## PtAl (C2/m)
HISS results
remark: doubtful: it includes the strain energy of another functional's geometry
relative total energy (P213 phase taken as zero): 80.24 meV atom⁻¹

## CoSi (C2/m)
RPA@PBEsol results
remark: doubtful: it includes the strain energy of another functional's geometry
relative total energy (P213 phase taken as zero): 109.2 meV atom⁻¹